Simulation summary

SnSb2Te4, atomically thin sheet by HSE03 => valence band maximum below the vacuum level 4.9 eV
ZrSSe, atomically thin sheet, +2% biaxial strain in its plane by DFT-PBEsol (remark: doubtful) => valence band maximum below the vacuum level 6.0 eV